| formula | space group | method | remark | result |
|---|---|---|---|---|
| Y2ScRh3 | Cmmm, #65 | PET-OMat-S (machine-learned potential) | - | G_VRH 46.19 GPa; aggregate Young's modulus Y (VRH) 122.0 GPa; Poisson's ratio ν_H in the Hill approximation 0.321; polycrystalline longitudinal elastic wave velocity v_l 4.774 km/s; polycrystalline shear wave velocity 2.450 km/s; θ_D from the mean sound velocity 305.5 K |
| NbIr2Rh | P4/mmm | MACE-MPA-0 (machine-learned potential) | - | G_VRH 175.5 GPa; aggregate Young's modulus Y (VRH) 447.9 GPa; single-crystal elastic constant C11 542.1 GPa; single-crystal elastic constant C12 238.7 GPa; single-crystal elastic constant C13 234.9 GPa; single-crystal elastic constant C33 500.2 GPa |
| LuWN3 | C2/c | SevenNet-l3i5 (machine-learned potential) | - | G_VRH 39.38 GPa; aggregate Young's modulus Y (VRH) 105.5 GPa; highest Γ-point phonon frequency of the simulation cell 945.8 cm^-1; Poisson's ratio ν_H in the Hill approximation 0.340; polycrystalline longitudinal elastic wave velocity v_l 4.312 km/s; polycrystalline shear wave velocity 2.125 km/s |
| ZnAlNO | Pca2_1, #29 | MACE-MPA-0 (machine-learned potential) | - | G_VRH 74.14 GPa; aggregate Young's modulus Y (VRH) 191.9 GPa; Poisson's ratio ν_H in the Hill approximation 0.294; polycrystalline longitudinal elastic wave velocity v_l 7.536 km/s; polycrystalline shear wave velocity 4.071 km/s; θ_D from the mean sound velocity 601.9 K |
| V6CrRu5 | Immm | PET-OMat-S (machine-learned potential) | - | G_VRH 96.80 GPa; aggregate Young's modulus Y (VRH) 255.6 GPa; Poisson's ratio ν_H in the Hill approximation 0.320; polycrystalline longitudinal elastic wave velocity v_l 6.392 km/s; polycrystalline shear wave velocity 3.288 km/s; θ_D from the mean sound velocity 462.3 K |
| Co4Cu3 | R-3m, #166 | MEAM (force field) | - | G_VRH 65.78 GPa; aggregate Young's modulus Y (VRH) 176.3 GPa; single-crystal elastic constant C11 294.5 GPa; single-crystal elastic constant C12 140.2 GPa; single-crystal elastic constant C13 127.4 GPa; single-crystal elastic constant C33 276.4 GPa |
| ordered Hg0.25Mg0.75Te | Pmm2, #25 | r2SCAN | - | G_VRH 13.58 GPa; aggregate Young's modulus Y (VRH) 36.43 GPa; highest Γ-point phonon frequency of the simulation cell 276.1 cm^-1; Poisson's ratio ν_H in the Hill approximation 0.341; polycrystalline longitudinal elastic wave velocity v_l 3.439 km/s; polycrystalline shear wave velocity 1.690 km/s |
| ordered Ti2ZnAl0.5Ga2.5 | Cm, #8 | PET-OMAD-S (machine-learned potential) | - | G_VRH 69.00 GPa; aggregate Young's modulus Y (VRH) 170.2 GPa; highest Γ-point phonon frequency of the simulation cell 334.8 cm^-1; excess enthalpy over a mechanical mixture of Cmmm Ti2ZnAl3 and Cmmm Ti2ZnGa3 -2.040 meV/atom; Poisson's ratio ν_H in the Hill approximation 0.234; polycrystalline longitudinal elastic wave velocity v_l 5.545 km/s |
| NbMo | P4/nmm, #129 | PET-OMAD-S (machine-learned potential) | - | G_VRH 61.36 GPa; aggregate Young's modulus Y (VRH) 167.0 GPa; single-crystal elastic constant C11 277.6 GPa; single-crystal elastic constant C12 185.8 GPa; single-crystal elastic constant C13 139.6 GPa; single-crystal elastic constant C33 316.4 GPa |
| W3NbMo2Pt2 | I2_12_12_1, #24 | PET-OMAD-S (machine-learned potential) | - | G_VRH 79.80 GPa; aggregate Young's modulus Y (VRH) 217.4 GPa; highest Γ-point phonon frequency of the simulation cell 227.3 cm^-1; excess enthalpy over a mechanical mixture of P-4m2 W3Mo3Pt2 and P-4m2 W3Nb3Pt2 0.148 meV/atom; Poisson's ratio ν_H in the Hill approximation 0.362; polycrystalline longitudinal elastic wave velocity v_l 4.744 km/s |
| TaTi2Cr3P3 | Amm2 | PET-OMat-S (machine-learned potential) | - | G_VRH 136.5 GPa; aggregate Young's modulus Y (VRH) 336.5 GPa; highest Γ-point phonon frequency of the simulation cell 434.6 cm^-1; excess enthalpy over a mechanical mixture of P-62m TaCrP and P-62m TiCrP -14.33 meV/atom; Poisson's ratio ν_H in the Hill approximation 0.233; polycrystalline longitudinal elastic wave velocity v_l 7.223 km/s |
| Mg2NiPdO6 | R3, #146 | r2SCAN | - | G_VRH 90.21 GPa; aggregate Young's modulus Y (VRH) 232.0 GPa; excess enthalpy over a mechanical mixture of R-3 MgNiO3 and R-3 MgPdO3 7.613 meV/atom; Poisson's ratio ν_H in the Hill approximation 0.286; polycrystalline longitudinal elastic wave velocity v_l 7.606 km/s; polycrystalline shear wave velocity 4.163 km/s |
| ordered MgSe0.5S0.5 | Fmm2, #42 | HSE06 | - | G_VRH 9.98 GPa; aggregate Young's modulus Y (VRH) 27.65 GPa; excess enthalpy over a mechanical mixture of I-43m MgSe and I-43m MgS 2.495 meV/atom; Poisson's ratio ν_H in the Hill approximation 0.385; polycrystalline longitudinal elastic wave velocity v_l 4.958 km/s; polycrystalline shear wave velocity 2.147 km/s |
| Sc3PdGa2 | P4/mmm, #123 | SevenNet-l3i5 (machine-learned potential) | - | G_VRH 12.42 GPa; aggregate Young's modulus Y (VRH) 35.43 GPa; single-crystal elastic constant C11 90.75 GPa; single-crystal elastic constant C12 74.00 GPa; single-crystal elastic constant C13 75.50 GPa; single-crystal elastic constant C33 84.53 GPa |
| Y2RuFe3 | P6_3/mmc, #194 | r2SCAN | doubtful | G_VRH 41.58 GPa; aggregate Young's modulus Y (VRH) 110.8 GPa; single-crystal elastic constant C11 163.9 GPa; single-crystal elastic constant C12 79.16 GPa; single-crystal elastic constant C13 78.15 GPa; single-crystal elastic constant C33 194.6 GPa |
| PtPd4AgAu3 | Imm2 | PET-OMAD-S (machine-learned potential) | - | G_VRH 47.06 GPa; aggregate Young's modulus Y (VRH) 129.9 GPa; highest Γ-point phonon frequency of the simulation cell 183.0 cm^-1; excess enthalpy over a mechanical mixture of I4/mmm PtPd4Ag4 and I4/mmm PtPd4Au4 -4.466 meV/atom; Poisson's ratio ν_H in the Hill approximation 0.380; polycrystalline longitudinal elastic wave velocity v_l 3.946 km/s |